{"compound": "wurtzite ZnO", "space_group": "P63mc", "system": "Bi on Zn's site", "method": "r²SCAN", "remark": "this charge state isn't settled", "Q_Bader(Bi), q = +2 [e]": 2.06}